DFT results

Within DFT (r2SCAN), In2PAs in P-4m2 is found to have a mean atomic volume of 27.1 Å³/atom.